Calculated properties

A neutral Se-on-S antisite in Ge2SSe in Pmn21 (32-atom cell, from the pure elements) was studied in DFT (PBE) (remark: doubtful: it includes the strain energy of another functional's geometry), where its formation energy equals 0.14 eV.
Within PET-OMat-S (machine-learned potential), Al6As5P in P31m is found to have a formation energy of -0.50 eV per atom.
The (010) face of ordered Ga0.75Al0.25As in No. 8 (thickness t = 4.1 Å) was studied in DFT (PBEsol), where its electron affinity equals 3.78 eV.
Within DFT-LDA, a neutral P_In center (next to 1 P and 3 Sb) in ordered InP0.5Sb0.5 in No. 156 (periodic cell with 36 atoms) is found to have a density of states within about 0.4 eV of the Fermi level of 0.150 states/eV per atom.
Within HSE06 hybrid DFT, an Ag_Mg center (site 1 of 4) in ordered Mg0.875Zn0.125S in No. 65 (sublattice concentration 1/21) is found to have a theoretical widest gap near the Fermi level of 1.728 eV, a theoretical gap between filled and empty levels of 0.712 eV, a net spin moment of the cell of 1 μB and a largest spin moment on one atom of 0.239 μB.
A neutral V_Sb center (site 3 of 3) in ordered Ga0.5Al0.5As0.25Sb0.75 in No. 6 (32-atom cell, chemical potentials of the pure elements) was studied in r2SCAN meta-GGA, where its formation energy equals 2.93 eV.
Within DFT (PBE), the (110) face of B2 TiZn in No. 221 (thickness t = 8.8 Å) (remark: doubtful: it includes the strain energy of another functional's geometry) is found to have a surface energy of 2.11 J/m².
Within DFT-LDA, CGe2Si2Sn in No. 44 is found to have a formation energy of 0.19 eV per atom.
Within DFT-LDA, ordered CsPbCl1.5I0.5Br in No. 25 is found to have a volume of 37.2 Å³ per atom.
Within optB88-vdW, Cd6S5Se in No. 8 (remark: doubtful: it includes the strain energy of another functional's geometry) is found to have a formation energy of -0.71 eV per atom.
A Mn_Fe center in Al9BaFe2 in No. 191 (sublattice concentration 1/4) was studied in LAK (remark: doubtful: it includes the strain energy of another functional's geometry), where its substitution energy equals -0.29 eV.
The (111) face of antifluorite lithium telluride in No. 225 (thickness t = 11.3 Å) was studied in vdW-DF-cx (remark: doubtful: it includes the strain energy of another functional's geometry), where its surface energy equals 0.39 J/m².